DFT results

r²SCAN+rVV10 gives a surface Ni atom (bonded to 6 Al and 4 Ni, and to Cl of the adsorbate; 0.2 Å below the adsorbate-free surface's top heavy atom; one of 2 alike) beside reacted SnCl4 (split into Cl3Sn (on Al and Ni) and Cl (on Al and Ni)) on bare NiAl(110) (coverage 1.08 per nm²) (remark: other products may be lower) a shortest Ni–Al bond length of 2.38 Å, a largest bonded Ni–Al distance of 2.63 Å, a lower end of the Ni–Ni bond-length range of 2.73 Å, a maximum Ni–Ni bond length of 2.84 Å and a Ni–Cl(ads) bond length of 2.55 Å.